Simulation summary

a single Mo adatom at an A step (with a square microfacet) of Al(111) / r²SCAN+rVV10 (remark: the adatom is metastable, as it's lower once it enters or rearranges the surface) / distance to the nearest Al atom (at the step's foot): 2.47 Å / magnitude of its Hirshfeld spin moment (at the step's foot): 0.61 μB